entrance-channel complex of the gas-phase WCl5 + c-(OSiH2OSiH2OSiH2) → W(OSiH2OSiH2OSiH2Cl)Cl4 reaction, doublet; second reactant: a molecular model of a siloxane ring of three Si; surface modeled: silica by PW6B95-D3(BJ)//ωB97X-D3(BJ) (remark: not checked against measurements; strong spin-orbit coupling is left out) => H − H(separated reactants) at 298 K -54.9 kJ mol⁻¹
the reactant complex of the gas-phase insertion Al(CH3)2Cl + SiCl2 → Al(SiCl2CH3)(CH3)Cl, singlet by r²SCAN-D4//ωB97X-D3(BJ) (remark: not checked against measurements) => H − H(separated reactants) at 298 K -86.0 kJ mol⁻¹
pre-reactive complex for gas-phase ligand exchange between In(CH3)3 and AlH(CH3)2 to form InH(CH3)2 and Al(CH3)3, S = 0 by PBE0-D3(BJ)//ωB97X-D3(BJ) (remark: not checked against measurements) => H − H(separated reactants) at 298 K -64.7 kJ mol⁻¹
an intermediate of the gas-phase ligand exchange Ta(CH3O)5 + AlH3 → TaH(CH3O)4 + AlH2(CH3O), singlet, with both the old and the new bonds by PW6B95-D3(BJ)//ωB97X-D3(BJ) (remark: not checked against measurements) => H − H(separated reactants) at 298 K -172.3 kJ mol⁻¹
product complex of the gas-phase ligand exchange Pt(acac)2 + AlH3 → PtH(acac) + AlH2(acac), singlet; acac: acetylacetonate by PBE0-D3(BJ)//ωB97X-D3(BJ) (remark: not checked against measurements) => H − H(separated reactants) at 298 K -196.6 kJ mol⁻¹
product adduct in the gas-phase ligand-exchange reaction of SiH2I2 with Al(CH3)3 to give SiHI2CH3 and AlH(CH3)2, S = 0 by ωB97M-V//ωB97X-D3(BJ) (remark: not checked against measurements) => H − H(separated reactants) at 298 K -46.2 kJ mol⁻¹
gas-phase RuOF4 + BH3 → RuH(BH2O)F4 addition intermediate, S = 0, new bonds formed and old bonds not yet broken by PW6B95-D3(BJ)//ωB97X-D3(BJ) (remark: not checked against measurements; spin-contaminated) => H − H(separated reactants) at 298 K -42.1 kJ mol⁻¹
ligand-transfer intermediate in the gas-phase reaction MoF5 + AlCl3 → MoClF4 + AlCl2F, doublet, with both the old and the new bonds by PW6B95-D3(BJ)//ωB97X-D3(BJ) (ωB97X-V for some structures) (remark: not checked against measurements) => H − H(separated reactants) at 298 K -148.3 kJ mol⁻¹
pre-reaction complex of the gas-phase reaction CH3C(O)OH + Si(O)(OSiH3)3 → CH2C(O)OH + Si(OH)(OSiH3)3, doublet; second reactant: a molecular model of a non-bridging oxygen, which is an Si-O radical; surface modeled: silica by ωB97M-V//ωB97X-D3(BJ) (remark: not checked against measurements) => H − H(separated reactants) at 298 K -55.2 kJ mol⁻¹
the reactant complex of the gas-phase reaction Al(CH3)3 + Si(NH2)4 → Al(NHSi(NH2)3)(CH3)2 + CH4, singlet; second reactant: a molecular model of an amino group; surface modeled: silicon nitride by PBE0-D3(BJ)//ωB97X-D3(BJ) (remark: not checked against measurements) => H − H(separated reactants) at 298 K -108.3 kJ mol⁻¹
product complex of the gas-phase reaction Hf(CH3O)3Cp + Si(OH)(CH3)(OSiH3)2 → Hf(OSi(CH3)(OSiH3)2)(CH3O)2Cp + CH3OH, singlet; second reactant: a molecular model of a silanol beside a methyl; surface modeled: a low-k organosilicate by ωB97M-V//ωB97X-D3(BJ) (remark: not checked against measurements) => H − H(separated reactants) at 298 K -89.9 kJ mol⁻¹
product complex for the gas-phase abstraction reaction ReCl5 + H → ReCl4 + HCl, total spin 3/2 by PW6B95-D3(BJ)//ωB97X-D3(BJ) (remark: not checked against measurements; strong spin-orbit coupling is left out) => H − H(separated reactants) at 298 K -194.8 kJ mol⁻¹
reactant complex of the gas-phase reaction Al(CH3)3 + Si(OH)3(Si(OH)3) → Al(Si(OH)3)(CH3)2 + Si(OH)3(CH3), singlet; second reactant: a molecular model of an oxygen vacancy, which is an Si-Si bond; surface modeled: silica by PW6B95-D3(BJ)//ωB97X-D3(BJ) (remark: not checked against measurements) => H − H(separated reactants) at 298 K -84.8 kJ mol⁻¹
product adduct in the gas-phase ligand-exchange reaction of RhCl3 with Zn(C2H5)2 to give Rh(C2H5)Cl2 and Zn(C2H5)Cl, S = 0 by PBE0-D3(BJ)//ωB97X-D3(BJ) (remark: not checked against measurements; a ground state's spin is unsure) => H − H(separated reactants) at 298 K -344.8 kJ mol⁻¹
the reactant complex of the gas-phase ligand exchange GaF3 + SiH3N(CH3)2 → Ga(N(CH3)2)F2 + SiH3F, singlet by PBE0-D3(BJ)//ωB97X-D3(BJ) (remark: not checked against measurements) => H − H(separated reactants) at 298 K -152.8 kJ mol⁻¹
reactant complex of the gas-phase ligand exchange Ni(CH2CHCH2)Cp + Al(CH3)3 → Ni(CH3)Cp + Al(CH2CHCH2)(CH3)2, S = 0 by PW6B95-D3(BJ)//ωB97X-D3(BJ) (remark: not checked against measurements) => H − H(separated reactants) at 298 K -34.6 kJ mol⁻¹
the product complex of the gas-phase reaction HN(CH3)2 + Si(OCH3)(OSiH3)3 → Si(OH)(OSiH3)3 + N(CH3)3, singlet; second reactant: a molecular model of a methoxy group; surface modeled: silica by r²SCAN-D4//ωB97X-D3(BJ) (remark: not checked against measurements) => H − H(separated reactants) at 298 K -91.0 kJ mol⁻¹
ligand-transfer intermediate in the gas-phase reaction AlF3 + AlI3 → AlF2I + AlFI2, S = 0, new bonds formed and old bonds not yet broken by PBE0-D3(BJ)//ωB97X-D3(BJ) (remark: not checked against measurements) => H − H(separated reactants) at 298 K -152.5 kJ mol⁻¹
product complex for the gas-phase abstraction reaction TaCl5 + CH3 → TaCl4 + CH3Cl, doublet spin state by PW6B95-D3(BJ)//ωB97X-D3(BJ) (remark: not checked against measurements; strong spin-orbit coupling is left out) => H − H(separated reactants) at 298 K -33.4 kJ mol⁻¹
gas-phase RuO4 + BH3 → RuH(O)3(BH2O) addition intermediate, S = 0, new bonds formed and old bonds not yet broken by PW6B95-D3(BJ)//ωB97X-D3(BJ) (ωB97X-V for some structures) (remark: not checked against measurements) => H − H(separated reactants) at 298 K -46.8 kJ mol⁻¹
reactant complex of the gas-phase reaction MoH2Cp2 + Si(OSiH3)3 → MoHCp2 + SiH(OSiH3)3, doublet; second reactant: a molecular model of an E′ centre, which is a threefold Si with an unpaired electron; surface modeled: silica by PW6B95-D3(BJ)//ωB97X-D3(BJ) (remark: not checked against measurements) => H − H(separated reactants) at 298 K -158.5 kJ mol⁻¹
product complex of the gas-phase ligand exchange Ru(C2H5)Cp(CO)2 + AlH(CH3)2 → RuHCp(CO)2 + Al(C2H5)(CH3)2, S = 0 by PBE0-D3(BJ)//ωB97X-D3(BJ) (remark: not checked against measurements) => H − H(separated reactants) at 298 K -109.6 kJ mol⁻¹
product complex of the gas-phase reaction HfCp2Cl2 + HOSiH2OSiH2OH → Hf(OSiH2OSiH2OH)CpCl2 + CpH, singlet; second reactant: a molecular model of a pair of neighbouring silanols; surface modeled: silica by PBE0-D3(BJ)//ωB97X-D3(BJ) (remark: not checked against measurements) => H − H(separated reactants) at 298 K -61.2 kJ mol⁻¹
the reactant complex of the gas-phase reaction CH3C(O)OH + SiCl(OSiH3)3 → HCl + Si(OSiH3)3(OC(O)(CH3)), singlet; second reactant: a molecular model of a chloride; surface modeled: silica by r²SCAN-D4//ωB97X-D3(BJ) (remark: not checked against measurements) => H − H(separated reactants) at 298 K -35.9 kJ mol⁻¹